Calculated properties

* WSiC2 [R3m]: PBEsol average DOS within approximately ±0.2 eV of the Fermi level 0.395 states/eV per atom, mean magnitude of the group velocity on the Fermi surface 3.445 10⁵ m/s, G_Hill 114.8 GPa, modulus of elasticity (Hill average) 295.9 GPa, elastic tensor component C11 429.6 GPa, elastic tensor component C12 139.5 GPa
* Cu3Al2 intermetallic [C2/m], (001) surface, 10.3 Å thick: r²SCAN average DOS within approximately ±0.2 eV of the Fermi level 0.299 states/eV per atom
* PdCo2 [P-3m1], (10-10) surface, 11.4 Å film: LDA (VWN) average DOS within approximately ±0.2 eV of the Fermi level 1.141 states/eV per atom, spin polarization P close to the Fermi level -73.69 %, largest local spin magnetic moment μ_spin 1.938 Bohr magnetons
* RuIrSi4 (ruthenium iridium silicide) [R-3m], (11-20) surface, 3.8 Å thick: PBEsol average DOS within approximately ±0.2 eV of the Fermi level 0.422 states/eV per atom
* Ta2Ga3 intermetallic [P4/m], (100) surface, 16.0 Å thick: PBE average DOS within approximately ±0.2 eV of the Fermi level 0.506 states/eV per atom
* VWSi4 [C2/m], (110) surface, 8.8 Å film: r²SCAN average DOS within approximately ±0.2 eV of the Fermi level 0.529 states/eV per atom
* Nb2CN(100) [Imm2], 4.5 Å thick: PBEsol average DOS within approximately ±0.2 eV of the Fermi level 0.750 states/eV per atom
* CdO, (001) film, about 12 Å thick, with Fe for the outermost Cd: revPBE average DOS within approximately ±0.2 eV of the Fermi level 0.836 states/eV per atom, spin polarization P close to the Fermi level -95.45 %, largest local spin magnetic moment μ_spin 3.544 Bohr magnetons
* hcp Sc [P63/mmc]: r²SCAN average DOS within approximately ±0.2 eV of the Fermi level 1.931 states/eV per atom, mean magnitude of the group velocity on the Fermi surface 2.366 10⁵ m/s
* MoW2Ge2Si4 [Fmm2]: r²SCAN average DOS within approximately ±0.2 eV of the Fermi level 0.090 states/eV per atom
* SrIn2Al2 [Imm2], (100) surface, 4.7 Å film: r2SCAN+rVV10 average DOS within approximately ±0.2 eV of the Fermi level 0.596 states/eV per atom
* AlCu intermetallic [R-3m]: WC average DOS within approximately ±0.2 eV of the Fermi level 0.327 states/eV per atom, mean magnitude of the group velocity on the Fermi surface 9.261 10⁵ m/s
* HfGe2 (hafnium germanide) [Cmcm], (001) surface, 9.3 Å thick: LDA average DOS within approximately ±0.2 eV of the Fermi level 0.358 states/eV per atom
* CuS2 (copper sulfide) [Pnnm], (100) surface, 11.8 Å thick: PBEsol average DOS within approximately ±0.2 eV of the Fermi level 0.454 states/eV per atom
* diamond-cubic Ge: PBE average DOS within approximately ±0.2 eV of the Fermi level 0.011 states/eV per atom
* fluorite-type CoSi2 [Fm-3m], (111) surface, 12.3 Å film: RPBE average DOS within approximately ±0.2 eV of the Fermi level 0.518 states/eV per atom
* ZrTiC (zirconium titanium carbide) [R3m], (11-20) surface, 8.0 Å thick: LDA average DOS within approximately ±0.2 eV of the Fermi level 0.955 states/eV per atom
* InPN2 [P3m1], 2D sheet, 4 layers thick: LDA average DOS within approximately ±0.2 eV of the Fermi level 0.216 states/eV per atom
* Pd2GeSi(100) [Pmn21], 3.5 Å thick: rev-vdW-DF2 average DOS within approximately ±0.2 eV of the Fermi level 0.405 states/eV per atom
* MoN (molybdenum nitride) [P63/mmc], (11-20) surface, 7.2 Å thick: PBE average DOS within approximately ±0.2 eV of the Fermi level 0.615 states/eV per atom
* MnFeB8 (manganese iron boride) [P2/m]: PBE (remark: doubtful) average DOS within approximately ±0.2 eV of the Fermi level 0.190 states/eV per atom, spin polarization P close to the Fermi level -12.38 %
* Cu2Zn intermetallic [C2/m], (100) surface, 3.9 Å thick: LDA average DOS within approximately ±0.2 eV of the Fermi level 0.326 states/eV per atom
* RuCo5 intermetallic [P2/m], (001) surface, 18.6 Å thick: PBE average DOS within approximately ±0.2 eV of the Fermi level 1.173 states/eV per atom, spin polarization P close to the Fermi level -48.24 %, largest local spin magnetic moment μ_spin 1.936 Bohr magnetons
* HfTiGe2Si2 [C2], (100) surface, 8.7 Å film: revPBE average DOS within approximately ±0.2 eV of the Fermi level 0.479 states/eV per atom